Simulation summary

At the DFT-r2SCAN level, indium replacing germanium (site 4 of 12) in rhombohedral ordered Ge0.75Si0.25 in R3m, no. 160 (substitution level 1/36) (remark: doubtful) shows a calculated largest Eg near the Fermi energy of 0.316 eV.

At the DFT-HSE06 level, the (100) face of tetragonal HfNb2VC4 in I4/mmm, no. 139 (d_slab = 8.9 Å) (remark: doubtful) shows a WF of 3.6 eV.

According to DFT-HSE06, the (100) face of orthorhombic Li4CuNCl2 in Immm, no. 71 (d_slab = 9.0 Å) has a calculated direct band gap of 0.611 eV.

According to EV93, ZnSe in Fm-3m has a DOS within ~0.4 eV of EF of 0.339 states/eV per atom.